Q: What does r²SCAN+rVV10 give for C2H4 adsorbed on a bare Si0.5Ge0.5(100) slab, p(2×2), dimers buckled (adsorbed without dissociation, 0.82/nm²) (remark: one random arrangement of the alloy)?
A: The deformation energy of the surface is 0.54 eV, the E(adsorbate in adsorbed geometry) − E(relaxed free adsorbate) is 2.36 eV, the interaction energy between the deformed adsorbate and the deformed surface is -4.71 eV, the nonlocal dispersion contribution to the adsorption energy is -0.17 eV, the ZPE change on adsorption is 0.06 eV and the maximum harmonic frequency of the adsorbate is 3115 cm⁻¹.

Q: What does r²SCAN+rVV10 give for SiH2Cl2 on GaN(0001) with one in four top Ga atoms left bare and the other three H-capped (adsorbed without dissociation, 0.95/nm²) (remark: the slab has an unscreened polarization field; at best metastable, as a reacted form is lower in r2SCAN+rVV10; a bond of the surface opens)?
A: The deformation energy of the surface is 0.23 eV, the E(adsorbate in adsorbed geometry) − E(relaxed free adsorbate) is 0.03 eV, the interaction energy between the deformed adsorbate and the deformed surface is -1.03 eV, the nonlocal dispersion contribution to the adsorption energy is -0.34 eV, the ZPE change on adsorption is 0.01 eV and the maximum harmonic frequency of the adsorbate is 2326 cm⁻¹.

Q: What does r²SCAN+rVV10 give for BCl3 adsorbed on hydroxylated α-Al2O3(1-102), with 4.1 terminal OH and 4.1 bridging OH per nm² (adsorbed without dissociation, 0.82/nm²)?
A: The deformation energy of the surface is 1.06 eV, the E(adsorbate in adsorbed geometry) − E(relaxed free adsorbate) is 1.71 eV, the interaction energy between the deformed adsorbate and the deformed surface is -4.66 eV, the nonlocal dispersion contribution to the adsorption energy is -0.37 eV, the ZPE change on adsorption is 0.04 eV and the maximum harmonic frequency of the adsorbate is 1031 cm⁻¹.

Q: What does r²SCAN+rVV10 give for adsorbed Si2Cl6 on θ-phase TaN(0001) with every next-layer N site taken by NH (adsorbed without dissociation, 1.12/nm²) (remark: an idealized termination)?
A: The deformation energy of the surface is 0.00 eV, the E(adsorbate in adsorbed geometry) − E(relaxed free adsorbate) is 0.07 eV, the interaction energy between the deformed adsorbate and the deformed surface is -0.60 eV and the nonlocal dispersion contribution to the adsorption energy is -0.51 eV.

Q: What does r²SCAN+rVV10 give for WF6 on the (2×2) reconstruction of GaAs(100) with mixed As-S dimers on top (adsorbed without dissociation, 0.78/nm²) (remark: the gap nearly closes, so it's sensitive to the cell and method)?
A: The deformation energy of the surface is 0.00 eV, the E(adsorbate in adsorbed geometry) − E(relaxed free adsorbate) is 0.01 eV, the interaction energy between the deformed adsorbate and the deformed surface is -0.45 eV and the nonlocal dispersion contribution to the adsorption energy is -0.29 eV.

Task: estimate the r²SCAN+rVV10 result for octafluorocyclobutane adsorbed on bare hexagonal La2O3(0001) (adsorbed without dissociation, 0.83/nm²).
Answer: deformation energy of the surface 0.00 eV, E(adsorbate in adsorbed geometry) − E(relaxed free adsorbate) 0.02 eV, interaction energy between the deformed adsorbate and the deformed surface -0.61 eV and nonlocal dispersion contribution to the adsorption energy -0.34 eV

Q: What does r²SCAN+rVV10 give for SF6 adsorbed on single-layer WS2 without a substrate (adsorbed without dissociation, 0.72/nm²)?
A: The deformation energy of the surface is 0.00 eV, the E(adsorbate in adsorbed geometry) − E(relaxed free adsorbate) is 0.00 eV, the interaction energy between the deformed adsorbate and the deformed surface is -0.22 eV and the nonlocal dispersion contribution to the adsorption energy is -0.19 eV.

Task: estimate the r²SCAN+rVV10 result for SF6 on the fluorinated (111) surface of bixbyite In2O3 carrying 3.4 bridging F atoms per nm² (adsorbed without dissociation, 0.56/nm²).
Answer: deformation energy of the surface 0.00 eV, E(adsorbate in adsorbed geometry) − E(relaxed free adsorbate) 0.02 eV, interaction energy between the deformed adsorbate and the deformed surface -0.49 eV and nonlocal dispersion contribution to the adsorption energy -0.28 eV